Compound, Symmetry, Case, Method, Cell volume per atom [A^3/atom]
Sc3BiSbTe, P2/m, 1 + 1 superlattice, PET-OMAD-S (machine-learned potential), 25.0
hexagonal ordered Mo₀.₅W₀.₅N₂, P6̄m2, 1 + 1 superlattice, PET-OMAD-S (machine-learned potential), 9.4